Simulation summary

compound; symmetry; theory; E_f [eV per atom]
BaAu2SnS4; I222; SevenNet-l3i5 (machine-learned potential); -0.74